Calculated properties

H-passivated Si(001)-(2×1) with nonrebonded SB step edges, reaction H* + H* → H2(g) (recombinative desorption) at two neighbouring atoms of a step's edge (Ge-H and Ge-H), 4.73 nm² supercell by HSE06-D3(BJ)//r2SCAN+rVV10 with a CCSD(T) cluster correction (remark: not checked against measurements; a state with two lone dangling bonds may have a lower, spin-polarized form) => reaction energy (to the adsorbed products, before desorption) 2.01 eV
reaction CH3C(C)C(CH2)(CH3)O* + O* → CH3C(C)C(CH)(CH3)O* + OH* on the Ru(0001) surface by r2SCAN+rVV10//rev-vdW-DF2 (remark: not checked against measurements) => reaction energy (each species adsorbed separately) 0.73 eV